Calculated properties

Li1 Na2 O3 in Cm by AK13 → calculated minimum direct band gap 4.122 eV
PbCrF6 in R-3m by r2SCAN → cell volume per atom 12.8 Å3/atom
Cu2 S2 Si1 Te1 in Imm2 by HSE06 → cell volume per atom 20.5 Å3/atom
YInS2 in R-3m by r2SCAN → crystallographic density Dx 4.316 g/cc, average nearest-neighbor distance 2.866 Å, cell length a 3.985 Å, length of lattice vector c 22.48 Å, average Y-site bond length (6 nearest neighbors) 2.751 Å
ordered Si₀.₅Ge₀.₂₅Sn₀.₂₅ in Cm by r2SCAN → mean interatomic distance between tin and its 4 nearest neighbouring atoms 2.575 Å
NaAgSe in P63/mmc by r2SCAN+D3(BJ) (remark: doubtful: it includes the strain energy of another functional's geometry) → E_f -0.69 eV atom⁻¹
spinel nickel germanate, under biaxial strain of -1% in the (001) plane by r2SCAN → cell volume per atom 9.8 Å3/atom
Ag2 Cu1 S4 Sb1 in I4̄ by PBEsol → lowest zone-center optical phonon frequency (negative if imaginary) 28.18 cm-1, lattice thermal conductivity (κxx + κyy + κzz)/3 at 300 K 0.806 W/mK, κph(300 K) perpendicular to the c axis 0.838 W/mK, lattice thermal conductivity κL along c at 300 K 0.743 W/mK, directionally averaged lattice thermal conductivity at 300 K without isotope scattering 0.807 W/mK
Ba1 Nb2 O8 Ti1 in P3̄m1, uniaxial [112̄0] strain of +3% by r2SCAN → lowest zone-center optical phonon frequency (negative if imaginary) -28.78 cm-1, average ε∞ 3.875, direction-averaged n(0) 1.969
In2 N4 Sn1 Zn1 in I4̄, +2.25% [100]/[001] shear strain by PET-OMat-S+D3(BJ) (machine-learned potential) (remark: without LO-TO splitting) → highest-frequency Γ mode without LO–TO splitting 601 cm-1
MgLaPtGe2 in I-4m2 by PET-OMat-S (machine-learned potential) → lowest zone-center optical phonon frequency (negative if imaginary) 64.14 cm-1
tantalum digermanide (TaGe₂) in Fddd by GAM (remark: doubtful: it relaxed to a cell whose proportions differ from the given one's by over 8%) → E_f -0.32 eV atom⁻¹
Co2NiGe2 in R3m, -0.8% uniaxial strain along [11-20] by r2SCAN+SOC → electronic density of states near the Fermi level (within about 0.2 eV) 0.488 states/eV per atom
ordered CuS₀.₅Te₀.₅ in P4̄m2, +2.4% (100) biaxial strain, out-of-plane dimension fixed by PBEsol → electronic density of states near the Fermi level (within about 0.2 eV) 0.654 states/eV per atom, mean Fermi velocity ⟨vF⟩ 4.508 10⁵ m/s, unscreened plasma energy averaged over polarisation directions 4.598 eV, mean ρ0 × λ over crystal directions 13.06 10⁻¹⁶ Ω m², E_strain 12.38 meV per atom, average in-plane stress (tensile positive) 3.821 GPa
Cu2 Sc1 Zn1 in Fm3̄m, with the lattice vectors of ScAu₂Zn by TM → electronic density of states near the Fermi level (within about 0.2 eV) 0.676 states/eV per atom, mean Fermi velocity ⟨vF⟩ 4.818 10⁵ m/s
ordered Sn₀.₅Ge₀.₅O₂ in Cmmm, under biaxial strain of +1.5% in the (001) plane by PBEsol → calculated band gap 0.78 eV